When Sr₂Mg₁₂Sn₇ in P-6 is calculated with r²SCAN, the mean Sr Bader volume is 22.0 Å3, the mean Mg Bader volume is 8.1 Å3 and the mean Sn Bader volume is 56.3 Å3.

We ran r²SCAN+rVV10 on Cs₂CeI₄Cl₂ in C2/m and found that its mean Cs Bader volume is 39.7 Å3, its mean Ce Bader volume is 19.2 Å3, its mean I Bader volume is 50.7 Å3 and its mean Cl Bader volume is 34.9 Å3.

We ran r²SCAN on Sc2Pt3Si2 in Pbam and found that its mean Sc Bader volume is 10.4 Å3, its mean Pt Bader volume is 22.6 Å3 and its mean Si Bader volume is 11.8 Å3.

When KZnCrTe₃ in P2₁/m is calculated with r²SCAN+rVV10, the mean K Bader volume is 22.4 Å3, the mean Zn Bader volume is 15.3 Å3, the mean Cr Bader volume is 12.7 Å3 and the mean Te Bader volume is 41.9 Å3.

We ran r²SCAN on Ba4PtF in Cmcm and found that its mean Ba Bader volume is 51.7 Å3, its mean Pt Bader volume is 46.5 Å3 and its mean F Bader volume is 17.5 Å3.

We ran r²SCAN on BaYMg₂ in P4/mmm and found that its mean Ba Bader volume is 34.9 Å3, its mean Y Bader volume is 26.6 Å3 and its mean Mg Bader volume is 36.9 Å3.

We ran r²SCAN+U on CoFe₂V₃(PO₄)₆ in P1 and found that its mean Co Bader volume is 8.7 Å3, its mean Fe Bader volume is 10.9 Å3, its mean V Bader volume is 6.9 Å3, its mean P Bader volume is 2.8 Å3 and its mean O Bader volume is 14.9 Å3.

We ran r²SCAN on Y2Pd3ZnSi4 in P-4m2 and found that its mean Y Bader volume is 15.3 Å3, its mean Pd Bader volume is 20.9 Å3, its mean Zn Bader volume is 14.2 Å3 and its mean Si Bader volume is 15.8 Å3.